Calculated properties

According to r2SCAN + T-matrix and Boltzmann transport, a Ga dopant on a C site in 4H-carborundum (4H polytype, hexagonal (h) C site, charge +1, 2 unpaired electrons, no free-carrier scattering, 1e20 defects/cm³) (remark: this method missed its lab check on dopants that give free carriers; leaves out scattering by the defect's spin or reorientation) has an average defect scattering rate of 2 THz phonons from mass contrast alone of 0.34 ns⁻¹, an average defect scattering rate of 3 THz phonons from mass contrast alone of 2.1 ns⁻¹, an average defect scattering rate of 4 THz phonons from mass contrast alone of 9.7 ns⁻¹, an average defect scattering rate of 6 THz phonons from mass contrast alone of 150 ns⁻¹, an average defect scattering rate of 8 THz phonons from mass contrast alone of 120 ns⁻¹ and an average defect scattering rate of 12 THz phonons from mass contrast alone of 60 ns⁻¹. At the HSE06 (partly with r2SCAN force constants) + T-matrix and Boltzmann transport level, N on O's site in ZnInGaO4 [R3m] (ordered model, (3 Ga + 1 Zn)-coordinated O site, charge -1, no free-carrier scattering, 1e20 defects/cm³) (remark: the same calculation in r2SCAN missed its lab check on dopants that give free carriers; the real, disordered material conducts heat much less well) shows an average defect scattering rate of 0.5 THz phonons from mass contrast alone of 4.3e-06 ns⁻¹, an average defect scattering rate of 1 THz phonons from mass contrast alone of 6.5e-05 ns⁻¹, an average defect scattering rate of 1.5 THz phonons from mass contrast alone of 0.00032 ns⁻¹, an average defect scattering rate of 2 THz phonons from mass contrast alone of 0.00086 ns⁻¹, an average defect scattering rate of 3 THz phonons from mass contrast alone of 0.0046 ns⁻¹ and an average defect scattering rate of 4 THz phonons from mass contrast alone of 0.0095 ns⁻¹.